MgZn₇Se₈ (F-43m), Si incorporated on the Se sublattice, ordered alloy, 16e, Zn×4 at 2.47 Å on average by HSE06 → shortest Si–Zn separation, defect charge -1 2.34 Å, off-center displacement of Si (charge state -1) 0.08 Å, shortest Si–Zn separation, defect charge -2 2.31 Å, off-center displacement of Si (charge state -2) 0.03 Å